First-principles data

formula & case & functional & e²qQ/h of ²⁷Al [MHz] & N↑ − N↓ in the atom's Voronoi cell [electrons] \\
\hline
wurtzite AlN & Hf–Zr defect pair (Hf$_{\mathrm{Al}}$–Zr$_{\mathrm{Al}}$), charge -1, spin 1/2, about Cs symmetry, nucleus: Al with 4 N at 1.83 to 1.90 Å, 3.22 Å from the atom with the most spin, mean of 2 alike & DD-PBE0 on HSE06 geometries & -3.51 & 0.005 \\
sapphire (Al$_2$O$_3$) & C–Ca defect pair (C$_{\mathrm{O}}$–Ca$_{\mathrm{Al}}$), charge -1, spin 1, about C1 symmetry, nucleus: Al with 5 O at 1.87 to 2.03 Å and 1 C at 1.91 Å, 1.91 Å from the atom with the most spin & r2SCAN on HSE06 geometries & -13.3 & 0.003 \\